Calculated properties

tetragonal Ba2CaPbNb4O12 (I4/mmm, no. 139) | GGA-PBE (remark: doubtful: it includes the strain energy of another functional's geometry) | formation energy -2.63 eV per atom